First-principles data

CCSD(T)//PBE0-D3(BJ) predicts that the gas-phase reaction SiMe3(O2CH) → SiHMe3 + CO2 (remark: not checked against measurements) has a reaction enthalpy at 298 K of 83.6 kJ/mol.

scalar-relativistic r²SCAN predicts that the Co–Lu pair (neutral atoms, isolated) (lowest-lying state found, classical elastic scattering, repulsive part of the interaction, Co initially at rest, vs. Lu lab kinetic energy) (remark: not checked against measurements) has a nuclear stopping cross section (at 397 eV) of 570 eV Å², a nuclear stopping cross section (at 1191 eV) of 1140 eV Å², a nuclear stopping cross section (at 3969 eV) of 2260 eV Å² and a nuclear stopping cross section (at 11907 eV) of 3780 eV Å².

CCSD(T)//PBE0-D3(BJ) gives the gas-phase reaction ZrCpCl3 → ZrCl3 + Cp (remark: not checked against measurements) a bond dissociation enthalpy at 298 K of 421.1 kJ/mol.

scalar-relativistic r²SCAN gives the Ca–Ru pair (neutral atoms, isolated) (ΔE = E_pair − ΣE_atom, lowest electronic state identified) (remark: not checked against measurements) an interaction energy (2 Å apart) of -1.405 eV.

optB88-vdW//r²SCAN+rVV10 predicts that dichlorobis(cyclopentadienyl)hafnium adsorbed on a full inhibitor layer of acetic acid (bound by AcOH + OH* → C2H3O2* + H2O; 6.7 per nm²) on a-HfO2 with an OH site density of 6.7 sites/nm² (surface cell area 1.19 nm²) (remark: not checked against measurements; one patch of a glass that a learned potential made) has a molecular adsorption energy (negative if bound) of -1.14 eV.

r²SCAN with HSE06 band edges + a hydrogenic model with r²SCAN's band mass predicts that an interstitial lithium atom (Li_i) in cassiterite (SnO2) (remark: a lower state may be missing; the host's gap may be too narrow) has a transition level above valence band (+1/0) of 2.83 eV and a transition level below conduction band (+1/0) of 0.02 eV.

HSE gives N on O's site next to a vacancy of Ga in beta-Ga2O3 [C2/m] (charge +3, spin 1/2, on the Ga site with 4 O at a mean 1.84 Å and the O site with 3 Ga at a mean 1.91 Å, about Cs symmetry, nucleus: O with 1 N at 1.33 Å and 1 Ga at 1.98 Å, 1.33 Å from the atom with the most spin, mean of 2 alike) a principal ¹⁷O hyperfine value (smallest in size) of 1.35 MHz, a principal ¹⁷O hyperfine value (middle in size) of 5.66 MHz, a principal ¹⁷O hyperfine value (largest in size) of -86.9 MHz and a core-polarization part of the isotropic ¹⁷O hyperfine coupling of 22.3 MHz.

r²SCAN+rVV10 with PBEsol's Born charges and ε∞ gives rutile TiO2 with 1 Al for Ti and 1 F for O in 8 formula units (lowest arrangement found, (001) film at +2% biaxial strain, space group Cm, the ideal rutile cell's axes a ≤ b, single domain at 0 K and fixed strain) (remark: this method missed its lab check; the cell is polar, so this may be a frozen ferroelectric's response; undoped rutile TiO2 comes out much too soft) a mean static permittivity of 110, a static permittivity normal to the film of 148, a static permittivity along a of 90.3, a static permittivity along b of 90.3 and a static permittivity along c of 148.

r²SCAN predicts that an O atom (bonded to 3 In and 1 Ga; 3.85 Å from the defect) at interstitial H (charge -1; as H on metal; nearest metals In at 1.7 Å, In at 2.1 Å, In at 3.1 Å, Ga at 3.2 Å and Ga at 3.4 Å) in amorphous In-Ga-Zn-O (In:Ga:Zn = 4:1:1) (remark: such values missed their lab check; a learned potential made the glass; usually not the lowest form at this charge) has a quadrupole coupling C_Q of ¹⁷O of 2.54 MHz and a field-gradient asymmetry η of 0.72.

r²SCAN gives a freestanding 3.08-nm-thick (100)-oriented thin film of Ag [Fm-3m] (15 monolayers, 300 K, transport along [011], projected onto atomic spheres) a share of the ballistic conductance (layer 7 from the top) of 6.9 % and a share of the ballistic conductance (layer 8 from the top) of 6.9 %.

transition-state theory on HSE06-D3(BJ)//r²SCAN+rVV10 predicts that the etch step (*Si)(*SiH)2SiF + H2O(g) → (*SiH)2SiF(OH) + *SiH (H2O breaking the Si-Si back bond) on H-terminated Si(110) (one H per surface Si atom) (cell area 1.25 nm²) (remark: r2SCAN+rVV10 missed its lab check on barriers; a higher saddle may lie on the way) has a log10 of the rate of crossing the barrier in s⁻¹ (from the gas at 1 Torr, per free site, 25 °C) of -15.9, a log10 of the rate of crossing the barrier in s⁻¹ (from the gas at 1 Torr, per free site, 250 °C) of -8.0, a log10 of the rate of crossing the barrier in s⁻¹ (from the gas at 1 Torr, per free site, 600 °C) of -3.7, a log10 of the rate constant of crossing the barrier in s⁻¹ (from the adsorbed state, 25 °C) of -10.1 and a log10 of the rate constant of crossing the barrier in s⁻¹ (from the adsorbed state, 250 °C) of -1.2.

r²SCAN predicts that a freestanding 1.71-nm-thick (0001)-oriented thin film of Ru [P6_3/mmc] (slab of 8 atomic layers, ordered O adlayer (7.9 atoms/nm²) on the top surface, 300 K, transport along [1-100]) (remark: not checked against measurements) has a ballistic conductance per width of 28.4 G₀/nm, a ballistic conductance per cross-sectional area of 1.29 ×10¹⁵ S/m², a ratio to the bulk's ballistic conductance per area of 0.917, a ratio to the bulk's conductivity (at the same constant relaxation time) of 0.662 and a ratio to the clean film's ballistic conductance (along the same crystal direction) of 0.862.

r²SCAN gives an interstitial boron atom (B_i) in W [Im-3m] (B at the most stable site, with 6 W neighbors, α-rhombohedral boron reference) (remark: this method missed its lab check on heats of solution) a solution energy (without zero-point energy) of 2.23 eV.

PBEsol on r²SCAN+rVV10 geometries gives (La, H) co-doped rutile TiO2 (1 Ti-site La and 1 interstitial H in 16 f.u.) (space group P1, lowest-energy configuration sampled, fully relaxed at zero pressure, a ≤ b in the parent rutile frame) (remark: not checked against measurements; the rutile cell is partly reconstructed; the rutile cell can't hold a distortion that may lower it) a mean Born effective charge of O along a of -2.93 e, a mean Born effective charge of O along b of -2.94 e, a mean Born effective charge of O along c of -3.51 e, a mean Born effective charge of H along a of 0.86 e, a mean Born effective charge of H along b of 0.53 e and a mean Born effective charge of H along c of 0.41 e.

r²SCAN predicts that the polar Pca2₁ phase of Hf0.5Zr0.5O2 with 6.25 cat.% Ni and compensating vacancies on 3.12% of O sites (zero stress, single Hf15Zr15Ni2O62 SQS, single domain, axis 1 ∥ long axis, axis 3 ∥ P (fluorite reference)) (remark: not checked against measurements) has a piezoelectric constant e33 of -0.76 C/m², a piezoelectric constant e31 of -1.07 C/m², a piezoelectric constant e32 of -1.19 C/m², a piezoelectric constant e15 of -0.11 C/m² and a piezoelectric constant e24 of 0.67 C/m².

r²SCAN+rVV10 predicts that the reaction C-H* + RuO4 → C-(RuO4·H)* at a full inhibitor layer of bis(dimethylamino)dimethylsilane (bound by SiMe2(NMe2)2 + H* → SiC4H12N* + C2H7N; 0.7 per nm²) on methylated a-SiO2 slab modeling SiOCH, bearing 2.8 Si-CH3 groups and 1.4 OH groups per nm² (surface cell area 1.45 nm²) (remark: one patch of a glass that a learned potential made; the slab may have a lower form) has a reacting H-O distance at the transition state of 1.16 Å, a reacting O-C distance at the transition state of 2.21 Å and a reacting C-H distance at the transition state of 1.42 Å.